With a search for hops corrected in HSE06 (with a learned potential, which alone relaxed some or all structures), we obtain for silver aluminate [No. 157] (ion: Ag, by: vacancy, directions: 1) (remark: here with no correction for the supercell's size) a HSE06 hybrid-functional diffusion barrier of silver vacancies along the easiest route of 1.03 eV.